Simulation summary

With rev-vdW-DF2, we obtain for the band of the Si-O stretch of OH bonded to Si (mixed with the motion of the slab's own bonds; bend of OH bonded to Si; the higher in wavenumber of 2 such; 6 modes per cell) at the reacting site after the step O-SiMe3* + BCl3 → O-BCl2* + SiMe3Cl (earlier: SiMe3(NMe2) binds at O-H and loses NMe2 as HNMe2) on α-cristobalite SiO2(101) with 4.9 single silanols per nm² (1.6 nm² cell) (remark: the product may have lower forms) a mean length of the bonds involved in the stretch of 1.636 Å.

Calculations on an ordered monolayer of the carboxylic acid C9H18O2 (R-COOH → RCOO* + ½ H2, R = octyl) on bare CoSi2(111), ending in a Si-Co-Si trilayer (5.47 molecules/nm², 2 per cell) with optB88-vdW on rev-vdW-DF2 geometries (remark: this kind of calculation missed its lab check; such changes were mostly too negative; noisy by about 0.05 eV; includes a rearrangement of the surface) yield a work function difference (coated minus uncoated) of -3.01 eV.

Calculations on Mn at the Σ13 (510)[001] symmetric tilt grain boundary in bcc Mo (substituting for Mo, 1.32 solute atoms per nm²) with DFT-LDA (remark: the functionals differ on the solute's moment) yield a magnetic moment of the Mn solute of 0.00 Bohr magnetons.

Calculations on Sn-substituted wurtzite ZnO (cation-site fraction 2.08%) with compensating cation vacancies (cation-site fraction 2.08%) (stress-free, one Zn46SnO48 SQS, homogeneous ferroelectric reversal along the path through the layered-hexagonal nonpolar reference) with DFT (PBEsol) (remark: the same calculation in r2SCAN+rVV10 missed its lab check; real films switch at far lower fields) yield a homogeneous-switching coercive field from the path's steepest slope, forward of 14.4 MV/cm and an intrinsic E_c from the steepest slope of the path (backward) of 14.8 MV/cm.

With hybrid DFT (HSE06), we obtain for the Li_i–Pt_Si center in diamond cubic Si (charge -1, spin 1, about Cs symmetry, nucleus: Si with 4 Si at 2.35 to 2.36 Å, 3.82 Å from the atom with the most spin, mean of 2 alike) (remark: the ground state is unsure; sensitive to the k-mesh; rough, as it's sensitive to the k-mesh; the isotropic part lacks core polarization) a smallest-magnitude principal value of the ²⁹Si hyperfine tensor of -13.2 MHz, a middle principal silicon-29 HFC value by magnitude of -13.8 MHz and a ²⁹Si principal hyperfine coupling constant of largest magnitude of -18.5 MHz.

Calculations on the gas-phase dissociation ScCl2(NEt2)⁺ → ScCl(NEt2)⁺ + Cl with ωB97M-V//ωB97X-D3(BJ) (remark: not checked against measurements) yield a dissociation energy at 0 K of 3.22 eV.

With PBE0-D3(BJ)/SMD//B3LYP-D4 with no outer waters, we obtain for the aqueous conversion of [Y(C6H6O7)(H2O)5]⁺ (square antiprismatic, singlet, ligand bound by 1 alcohol OH and 2 carboxyl O, protonated at carboxyl O and coordinated alcohol O) to [Y(C6H6O7)(H2O)4]⁺ (capped trigonal prismatic, singlet, ligand bound by 1 alcohol OH and 2 carboxyl O, protonated at carboxyl O and coordinated alcohol O) (balanced by liquid water; ligand, in any protonation state: citrate) (remark: not checked against measurements) a standard ΔG at 25 °C of 6.4 kJ/mol.

Calculations on an O atom (bonded to 4 Zn; 2.92 Å from the defect) at interstitial H (charge -1; as a hydroxyl; nearest metals Zn at 2.3 Å, Zn at 2.5 Å, Zn at 2.5 Å, Zn at 2.6 Å and Ga at 2.9 Å) in amorphous In-Ga-Zn oxide (In:Ga:Zn = 1:1:4) with HSE06 on r²SCAN geometries (remark: such values missed their lab check; a learned potential made the glass; it may ionize in a larger cell; metals trap two of the electrons, and in HSE06 such forms are almost never as stable as charge +1; includes a lasting rearrangement of the glass) yield an oxygen-17 quadrupolar coupling C_Q of -1.95 MHz.